According to r2SCAN with HSE06 band edges, a vacancy on the Si sublattice (V_Si) in orthorhombic MgSi2B12 (Pnma) (Wyckoff site 4c, atomic coordinates 0.08, 0.25, 0.87) has a (2-/3-) defect level above the top of the valence band of 2.04 eV and a (2-/3-) defect level below the bottom of the conduction band of 0.60 eV.

At the r2SCAN with HSE06 band edges level, an As-on-Zn antisite (As_Zn) in trigonal SrZn2As2 (P-3m1) (remark: further charges may be stable) shows a (1+/1-) defect level above the top of the valence band of 0.61 eV and a (1+/1-) defect level below the bottom of the conduction band of 0.54 eV.

At the HSE level, a substitutional C impurity at the O site (C_O) in orthorhombic ZWP (on the 8d position, fractional coordinates 0.07, 0.35, 0.87) shows a (1-/2-) defect level above the top of the valence band of 3.97 eV and a (1-/2-) defect level below the bottom of the conduction band of 1.30 eV.

According to HSE, Br on Se's site in In2Se3 (Cc) (site 4a at 0.12 0.42 0.35) has a (1+/0) defect level above the top of the valence band of 1.46 eV and a (1+/0) defect level below the bottom of the conduction band of 0.02 eV.

According to r2SCAN+rVV10 with HSE06 band edges, a Sn interstitial (Sn_i) in orthorhombic Ag2SnSe3 (Imm2) (remark: further charges may be stable) has a (1+/0) defect level above the top of the valence band of 0.05 eV and a (1+/0) defect level below the bottom of the conduction band of 0.06 eV.

According to r2SCAN with HSE06 band edges, a substitutional Li impurity at the Ca site (Li_Ca) in orthorhombic calcium titanate (remark: further charges may be stable; By its imaginary polar vibration the perfect crystal would distort at 0 K, and these numbers are for the undistorted form) has a (2+/1-) defect level above the top of the valence band of 0.81 eV and a (2+/1-) defect level below the bottom of the conduction band of 3.11 eV.

According to HSE, a substitutional Cr impurity at the Zr site (Cr_Zr) in orthorhombic-I zirconium dioxide has a (2+/1+) defect level above the top of the valence band of 0.21 eV, a (2+/1+) defect level below the bottom of the conduction band of 5.16 eV, a (1+/0) defect level above the top of the valence band of 0.96 eV, a (1+/0) defect level below the bottom of the conduction band of 4.42 eV, a (0/1-) defect level above the top of the valence band of 1.64 eV and a (0/1-) defect level below the bottom of the conduction band of 3.74 eV.

According to r2SCAN with HSE06 band edges, a substitutional As impurity at the S site (As_S) in orthorhombic YPS (Pnma) (Wyckoff site 4c, atomic coordinates 0.49, 0.25, 0.69) has a (1+/0) defect level above the top of the valence band of 0.06 eV, a (1+/0) defect level below the bottom of the conduction band of 0.84 eV, a (0/1-) defect level above the top of the valence band of 0.58 eV and a (0/1-) defect level below the bottom of the conduction band of 0.32 eV.